Calculated properties

Within HISS, V_O near the interface of amorphous Al<sub>2</sub>O<sub>3</sub> deposited on monolayer WSe<sub>2</sub> (at a depth of 4.9 Å in amorphous Al<sub>2</sub>O<sub>3</sub> from interface 2, 3-fold coordinated by Al) (remark: one site in one model; shallow levels aren't counted; a lower structure may be missing) is found to have an equilibrium charge state at E<sub>F</sub> = E<sub>VBM</sub> of monolayer WSe<sub>2</sub> of 2 e and a ground-state defect charge q with ε<sub>F</sub> at the monolayer WSe<sub>2</sub> conduction-band minimum of 0.00 e.
A Zn atom (bonded to 4 O at 1.91 to 2.03 Å) in amorphous phase of In-Ga-Zn-O with 1:1:2 cation stoichiometry (quenched structure 7, no defects) was studied in r²SCAN with semicore states (remark: such values missed their lab check; a learned potential made the glass), where its ⁶⁷Zn quadrupole coupling constant (C_Q) equals 36.8 MHz.
Within HISS, Zn on C's site in C in Fd-3m (net spin 3 μB at charge +1 and 2 μB at charge 0) (remark: the spin is unsure; this method missed its lab check) is found to have a (+/0) charge transition level above the VBM of 1.22 eV and a (+/0) charge transition level below the CBM of 4.80 eV.
Within detailed balance with unit sticking on RPBE//rev-vdW-DF2, cyclo-C(CH<sub>2</sub>)CHCHCHCH_ads at the Ir(100) surface (remark: the same calculation in rev-vdW-DF2 missed its lab check on binding energies) is found to have a log10 of the desorption rate constant in s⁻¹ at 200 °C of -8.7, a log10 of the desorption rate constant in s⁻¹ at 300 °C of -3.9 and a log10 of the desorption rate constant in s⁻¹ at 400 °C of -0.6.
The recoil ejection of NH3 from the surface of bare TiN(100) + 22.4 H/nm² (one run with NH<sub>3</sub> recoiling as a unit at an initial 1.163 eV along the outward normal, bound to the surface by 1 N–Ti bond, its N starting 0.64 Å below the uppermost atom, 0.71 nm² supercell at 0 K) was studied in r²SCAN molecular dynamics (remark: may be off, as the trajectory didn't conserve energy well), where its normal kinetic energy of NH<sub>3</sub> at 14.8 fs equals 0.82 eV, its normal kinetic energy of NH<sub>3</sub> at 34.3 fs equals 0.45 eV, its normal kinetic energy of NH<sub>3</sub> at 59.8 fs equals 0.29 eV, its normal kinetic energy of NH<sub>3</sub> at 88.3 fs equals 0.24 eV and its normal kinetic energy of NH<sub>3</sub> at 119.8 fs equals 0.21 eV.
adsorbed SiH<sub>3</sub> on the mixed Ru/Si-terminated (110) surface of CsCl-type RuSi with a precoverage of 7.2 Cl atoms per nm² (lateral cell area: 0.97 nm²) was studied in rev-vdW-DF2, where its d<sub>min</sub>(Si–Ru), adsorbate Si to surface Ru equals 2.43 angstrom, its shortest adsorbate-surface Si-Si bond length equals 2.70 angstrom, its d<sub>min</sub>(H–Ru), adsorbate H to surface Ru equals 1.70 angstrom and its largest Si-H bond length inside the adsorbate equals 1.73 angstrom.
V_O–S complex near the a-ZrO<sub>2</sub>/a-Al<sub>2</sub>O<sub>3</sub> interface (z = 0.1 Å into amorphous Al<sub>2</sub>O<sub>3</sub>, with z = 0 at interface 1) was studied in r2SCAN (remark: one site in one model; the passivant doesn't stay bonded at the defect; includes a wider rearrangement of the stack; an unsure charge correction; the same calculation in HSE06 missed its lab check), where its Fermi level above the amorphous ZrO<sub>2</sub> VBM at which charge states +6 and +2 have equal formation energy equals 1.17 eV.
Substitutional S on the P site (S<sub>P</sub>) in zinc-blende GaP (global-minimum configuration found for each charge state) was studied in HSE06 (remark: not checked against measurements), where its E<sub>f</sub>(strained) − E<sub>f</sub>(unstrained) for q = +1 at E<sub>F</sub> = E<sub>VBM</sub>, hydrostatic ΔV/V<sub>0</sub> = -1.5% equals 17 meV, its E<sub>f</sub>(strained) − E<sub>f</sub>(unstrained) for q = +1 at E<sub>F</sub> = E<sub>VBM</sub>, hydrostatic ΔV/V<sub>0</sub> = +1.5% equals -17 meV, its formation energy at -2% (001) biaxial strain relative to the unstrained crystal, charge state +1, Fermi level at the valence band maximum equals 101 meV, its formation energy at +2% (001) biaxial strain relative to the unstrained crystal, charge state +1, Fermi level at the valence band maximum equals 106 meV, its formation energy change ΔE<sub>form</sub> at the VBM for defect charge +1 (uniaxial stress ∥ [110], -1% strain) equals 66 meV and its formation energy change ΔE<sub>form</sub> at the VBM for defect charge +1 (uniaxial stress ∥ [110], +1% strain) equals 27 meV.
Vacancy-trapped fluorine in Nb in Im-3m (vacancies in thermal equilibrium, F<sub>2</sub> partial pressure of 1 bar, neglecting compound formation) was studied in PBEsol on rescaled r²SCAN geometries (remark: not checked against measurements; beyond the dilute limit, so only a formal value), where its common logarithm of the equilibrium F-to-host atom ratio in solid solution at 100 °C equals 5.3, its common logarithm of the equilibrium F-to-host atom ratio in solid solution at 400 °C equals 1.5 and its common logarithm of the equilibrium F-to-host atom ratio in solid solution at 800 °C equals -0.1.
H-adsorbed NbN(100) (θ = 7.7 H/nm², initially adsorbate-free surface) (A = 0.78 nm² per surface cell) was studied in r²SCAN+rVV10 (remark: a rebuilt layer, which a real surface needn't reach), where its number of broken back bonds per cell equals 5.
H_i near HfO<sub>2</sub>/Ga-terminated GaAs(001) (5.4 Å into the GaAs from interface 2, the lower cation-terminated (001) face of GaAs against HfO2, bonded to 1 As + 1 Ga at charge +1, bonded to 1 Ga at charge -1, Fermi level at the VBM of GaAs, against H2 molecules) was studied in HSE06 (remark: one site in one model; its depth differs with its charge; not checked against measurements), where its formation energy (q = -1) equals 2.41 eV.
Within r²SCAN+rVV10, the reaction SiH3Cl(g) → SiH2Cl* + H* (dissociative adsorption; SiH2Cl goes to the Sn atom and H to the Ge atom) at neighbouring atoms of two dimers in one row (bare Ge and bare Sn) on bare germanium (001) wafer surface, 2×1 reconstructed (lateral cell area of 2.56 nm²) is found to have a ZPE contribution to the surface reaction barrier E<sub>a</sub>, referenced to the adsorbed reactant of -0.05 eV, a zero-point correction to E<sub>TS</sub>, with the separated reactants as the zero of energy of -0.04 eV, a zero-point vibrational energy (ZPVE) correction to the adsorption energy of the reactant before it reacts of 0.01 eV and a difference in zero-point energy between the product and the separated reactants (product minus reactants) of 0.01 eV.
Within LAK ΔSCF on r²SCAN geometries, a Zn atom (with a share of the trapped electrons; neighbours O at 1.91, 2.00 and 2.09 Å; nearest metal In at 2.51 Å; 3.61 Å from the defect) at interstitial H (charge -1; as a hydroxyl; nearest metals Zn at 2.5 Å, In at 2.6 Å, In at 2.8 Å, Zn at 2.8 Å and In at 3.5 Å) in non-crystalline In-Zn oxide of metal composition In:Zn = 1:1 (remark: not checked against measurements; a learned potential made the glass; it may ionize in a larger cell; metals trap two of the electrons, and in HSE06 such forms are almost never as stable as charge +1; includes a lasting rearrangement of the glass; without the cell's charged background, about 0.2 eV higher per unit of positive charge) is found to have a ΔBE(Zn 2p) relative to the Zn mean in the defect-free film of -0.10 eV.
The recoil ejection of Hf from the surface of hydroxylated monoclinic HfO2(-111), with 2.3 terminal OH and 2.3 bridging OH per nm², then modified (OH replaced by F: 4.6 per nm²) (kick along the outward normal to the Hf atom, which has 5 Hf-O and 2 Hf-F bonds to the surface and lies 1.19 Å below the highest atom, 1.31 nm² cell at 0 K, one trajectory after a recoil of 22.85 eV) was studied in r²SCAN molecular dynamics, where its potential energy change ΔV at 134.2 fs along the trajectory equals 13.13 eV, its potential energy change ΔV at 172.46 fs along the trajectory equals 15.09 eV, its potential energy change ΔV at 203.73 fs along the trajectory equals 15.26 eV and its potential energy change ΔV at 240.24 fs along the trajectory equals 16.55 eV.
Within PBEsol ΔSCF on r²SCAN+rVV10 geometries, a Cl atom (in Cl2Si; bonded to Si; one of 2 alike) of reacted Si2Cl6 (split into Cl3Si (on Pt), Cl2Si (on Pt) and Cl (on Pt)) on bare Pt(111) surface (adsorbed at a surface density of 0.94 × 10¹⁴ per cm²) (remark: not checked against measurements; other products may be lower) is found to have a Cl 2p3/2 binding energy shift relative to Cl bonded to Si in gas-phase Si<sub>2</sub>Cl<sub>6</sub> (work function of the adsorbate-free surface added) of -1.88 eV.
Within HISS, an O vacancy in the near-interface region of SiO<sub>2</sub> on polar-face 4H-SiC (1.2 Å into the amorphous SiO2 from interface 2, the C face, (000-1), of 4H-SiC against SiO2, total charge 0, reaction: among the atoms of Si-Si + H2, a step that breaks H-H and forms Si-H and Si-H) (remark: one path at one site in one model; not checked against measurements) is found to have a relative energy of the initial state (zero: separated neutral site and H<sub>2</sub> gas molecule) of -0.01 eV and an E<sub>FS</sub> relative to neutral site + H<sub>2</sub>(g) of -2.32 eV.
Within ωB97M-V/SMD//B3LYP-D4, the first transition state in the aqueous oxidation of the Si-Si bond of Si(OH)3-SiH2BH3⁻ (a cluster model of boron-doped silicon) by peracetic acid (3 further explicit waters, etchant at 1 mol/L, multistep oxidation; at this point: Si-O forms) is found to have a Wiberg bond index of the Si–Si bond to the leaving group of 0.90, a charge of the central Si in Knizia's intrinsic atomic orbital scheme of 1.46 e, an IAO partial charge of the leaving silicon atom of 0.26 e and a Si-O Wiberg bond order (forming bond) of 0.23.
the aqueous cleavage of the Si-N bond of Si(NH2)(OH)2-NHSiH3 (a cluster model of silicon nitride) by HF2⁻ with NH4⁺ (3 further explicit waters, etchant at 1 mol/L, its parts already together, associative path) was studied in PBE0-D3(BJ)/SMD//B3LYP-D4 (remark: this method missed its lab check), where its G<sub>rel</sub> of the reactant complex (RC) at 25 °C, with the infinitely separated reactants set to zero equals -10.0 kJ mol⁻¹, its ΔG‡(TS1) vs. separated reactants (Si–F formation, 25 °C) equals 23.4 kJ mol⁻¹, its G<sub>rel</sub> of the 1st intermediate (adduct, T = 25 °C, referenced to separated reactants) equals -27.8 kJ mol⁻¹, its ΔG of TS2 vs. separated reactants (H transfer, 25 °C) equals 15.3 kJ mol⁻¹, its Gibbs free energy of the second intermediate (adduct) relative to the separated reactants at 25 °C equals -4.1 kJ mol⁻¹ and its relative Gibbs energy of the third transition state (hydrogen transfer, 25 °C, separated reactants = 0) equals 5.0 kJ mol⁻¹.
Within HSE06, interstitial O near the interface of SiO2 on Si0.5Ge0.5(001) strained to Si (0.9 Å into the Si0.5Ge0.5 from interface 2, bonded to 1 Ge + 1 Si at charge 0, bonded to 2 Si at charge -2) (remark: one site in one model; one charge is only metastable; its rebonding leaves an atom further out short of a bond; its depth differs with its charge; this method missed its lab check; includes rebonding) is found to have an E<sub>T</sub>,vert(-1→0) − E<sub>V</sub>(Si<sub>0.5</sub>Ge<sub>0.5</sub>) of 0.28 eV, an E<sub>relax</sub> after vertical transition (-1 → 0) of 1.33 eV and an offset ΔQ of the potential energy minima in the configuration coordinate diagram, 0/-1 of 19.7 amu^½ Å.
Within DD-r²SCAN, a defect pair of substitutional B on the C site and H at an interstitial site (B<sub>C</sub>–H<sub>i</sub>) in 4H-SiC (C(k) site, total magnetization 1 μ_B (q = -1) and 0 μ_B (q = -2)) (remark: one charge is never the lowest (negative U); the pair isn't bound at some charges; from an extrapolated curve; such values missed their lab check) is found to have a relaxation energy in charge state -2, from the equilibrium geometry of charge state -1 of 1.80 eV.
the gas-phase WCl<sub>6</sub> + GeH<sub>3</sub> abstraction product complex before separation into WCl<sub>5</sub> and GeH<sub>3</sub>Cl (S = 1/2) was studied in ωB97M-V//ωB97X-D3(BJ) (remark: not checked against measurements; strong spin-orbit coupling is left out), where its enthalpy change from the free reactants at 298 K equals -244.3 kJ mol⁻¹.
Pd at an interstitial site (Pd<sub>i</sub>) in wurtzite CdSe in P6<sub>3</sub>mc (under the most favourable growth conditions for the dopant, Δμ_Pd = -0.16 eV relative to the elemental phase) was studied in r²SCAN+rVV10 with HSE06 band edges (remark: a lower state may be missing; not checked against measurements), where its defect formation energy at the valence band maximum (q = +2) equals 0.68 eV, its defect formation energy at the valence band maximum (q = +1) equals 0.72 eV, its defect formation energy at the valence band maximum (q = 0) equals 1.28 eV and its formation energy with the Fermi level at midgap equals 1.28 eV.
F diffusion along the coincidence interface of Rh(111) with bcc Ta(110) (6:5 surface unit cells, twist angle 19.5°, in-plane strain in Ta of -0.4% and -2.4%) was studied in RPBE (remark: the same calculation in r2SCAN missed its lab check; an idealized interface; metastable, as the host can rebuild around the defect; the defect probably lies lower away from the interface), where its ΔE<sub>seg</sub> (reference: most stable solute site in bulk Rh, negative = segregation favored) equals -1.38 eV.
Within r2SCAN, an In atom (bonded to 6 O; 3.13 Å from the defect) at interstitial H (charge -1; as a hydroxyl; nearest metals Zn at 2.2 Å, In at 2.4 Å, In at 2.5 Å, In at 2.7 Å and In at 3.1 Å) in non-crystalline In-Zn oxide of metal composition In:Zn = 5:1 (remark: such values missed their lab check, which had only other elements; a learned potential made the glass; the structure isn't a minimum in HSE06; it may ionize in a larger cell; metals trap two of the electrons, and in HSE06 such forms are almost never as stable as charge +1; includes a lasting rearrangement of the glass) is found to have an indium-115 quadrupolar coupling C_Q of -236 MHz and an EFG asymmetry parameter η of 0.13.